amorphous SiO2 with 4.1 OH/nm², bis(cyclopentadienyl)ruthenium adsorbed on a full inhibitor layer of trimethoxy(propyl)silane (bound by Si(nPr)(OMe)3 + H* → SiC5H13O2* + CH4O; 2.8 per nm²), 1.45 nm² slab cell, gas phase at 10 Pa / transition-state theory on optB88-vdW//r2SCAN+rVV10 (remark: not checked against measurements; one patch of a glass that a learned potential made; the slab has a lower form; with estimated vibrations) / log10 θ_mol,eq (fractional, non-reactive) at 250 °C -6.5